We ran PBE+D3(BJ) on hexagonal WS2 (tungsten sulfide) [P63/mmc, #194] and found that its lowest optical phonon at the zone centre (negative if imaginary) is 29.63 cm⁻¹.

We ran DFT-LDA on orthorhombic TaNbAs2 (tantalum niobium arsenide) [Imm2, #44] and found that its lowest optical phonon at the zone centre (negative if imaginary) is 135.7 cm⁻¹.

We ran MACE-MPA-0 (machine-learned potential) on a 2D sheet of NbS2 (niobium sulfide) (+6% biaxial strain in its plane) and found that its lowest optical phonon at the zone centre (negative if imaginary) is 150.7 cm⁻¹.

We ran MACE-MPA-0 (machine-learned potential) on trigonal HfWVC3 (hafnium tungsten vanadium carbide) [P-3m1, #164] (at 10 GPa) and found that its lowest optical phonon at the zone centre (negative if imaginary) is 69.64 cm⁻¹.

When trigonal TiS2 (titanium sulfide) [P-3m1, #164] (+1.5% biaxial strain in the (0001) plane, other dimensions held) is calculated with DFT-LDA, the lowest optical phonon at the zone centre (negative if imaginary) is 158.6 cm⁻¹.

When cubic InP [F-43m, #216] (-4.5% biaxial strain in the (001) plane) is calculated with SCAN, the lowest optical phonon at the zone centre (negative if imaginary) is 307.3 cm⁻¹.

We ran PET-MAD-S 1.6 (machine-learned potential) on monoclinic Hf3Ti5Si8 (hafnium titanium silicide) [Pm, #6] and found that its lowest optical phonon at the zone centre (negative if imaginary) is 106.9 cm⁻¹.

We ran PBE+D3(BJ) on InGa3Se3S [P3m1] and found that its lowest optical phonon at the zone centre (negative if imaginary) is 18.95 cm⁻¹.

We ran r2SCAN meta-GGA on orthorhombic Hf3SnO8 (hafnium tin oxide) [Immm, #71] (on the lattice of Ti3SnO8) and found that its lowest optical phonon at the zone centre (negative if imaginary) is -159.2 cm⁻¹, its mean electronic relative permittivity is 4.210 and its long-wavelength refractive index (mean over directions) is 2.052.

When trigonal Hf2N2S [P-3m1, #164] is calculated with GGA-PBE, the lowest optical phonon at the zone centre (negative if imaginary) is 117.2 cm⁻¹, the mean electronic relative permittivity is 8.641 and the long-wavelength refractive index (mean over directions) is 2.940.

We ran PET-OMAD-S+D3(BJ) (machine-learned potential) on rhombohedral InS6Sb3 [R3m, #160] and found that its lowest optical phonon at the zone centre (negative if imaginary) is 29.27 cm⁻¹.

When orthorhombic BrCdCsI2 [Pmmm, #47] (+2.4% uniaxial strain along [010], other dimensions held) is calculated with PET-MAD-S 1.6 (machine-learned potential), the lowest optical phonon at the zone centre (negative if imaginary) is 27.53 cm⁻¹.

We ran r2SCAN meta-GGA on cubic HfO3Pb and found that its lowest optical phonon at the zone centre (negative if imaginary) is -122.2 cm⁻¹.

We ran SevenNet-0 (machine-learned potential) on tetragonal intermetallic MnCoNi4Al4 [P4mm, #99] and found that its lowest optical phonon at the zone centre (negative if imaginary) is 68.23 cm⁻¹.

We ran MEAM (force field) on tetragonal intermetallic MnFeNi6 [P4/mmm, #123] and found that its lowest optical phonon at the zone centre (negative if imaginary) is 78.09 cm⁻¹.

We ran MACE-MPA-0 (machine-learned potential) on orthorhombic CoMnNiS4 (cobalt manganese nickel sulfide) [Imma, #74] and found that its lowest optical phonon at the zone centre (negative if imaginary) is 100.0 cm⁻¹.